Calculated properties

monolayer hexagonal BN (h-BN), freestanding, one impact of a neutral 5 eV F atom, incident along the normal, on a line that passes 0.71 Å from B at the top and 0.73 Å from N at the top, slab at 0 K by PBEsol on r2SCAN geometries (remark: not checked against measurements; one trajectory, not a mean) -> residual energy change of the relaxed slab with the F and everything it emitted, at rest, versus the pristine slab and the isolated projectile -2.07 eV
O vacancy near the interface of nitrided SiO2 on 4H-SiC(11-20), 5.3 Å into the amorphous SiO2 from interface 1, at a site bonded to 2 Si, Fermi level at the VBM of 4H-SiC, against O2 molecules by HSE (remark: one site in one model; not checked against measurements) -> E_form(q = +2) 6.43 eV, E_form(q = +1) 6.56 eV, E_form(q = 0) 5.68 eV